crystal  symmetry  method  formation energy from the elements [eV atom⁻¹]
TlMnInCl4  P21/m  r²SCAN+U+rVV10  -1.3
orthorhombic Sc₃Ga₅  Pnma, orthorhombic  r2SCAN  -0.7
monoclinic Sr₃Ni₂As₄  C2/m, monoclinic  r2SCAN  -0.9
NbCoNi  Cmcm  r2SCAN  -0.1
NaNb2O4(PO4)  P212121  r2SCAN  -2.7
YRhInAl4  P4/mmm  r2SCAN  -0.7
monoclinic Ca₂CrTaO₆  P2₁/m, monoclinic  r²SCAN+U  -3.2
triclinic BaCa₂AgF₈  P-1, triclinic  r2SCAN  -3.4
Sc2AgAu  P4/mmm  r2SCAN  -0.6
orthorhombic LiMn₄O₈  P2₁2₁2₁, orthorhombic  r²SCAN+U  -1.9
monoclinic Ti₂GaGe  P2₁/m, monoclinic  r2SCAN  -0.6
monoclinic Ca₂Sn₂As₃  C2/m, monoclinic  r²SCAN+rVV10  -0.7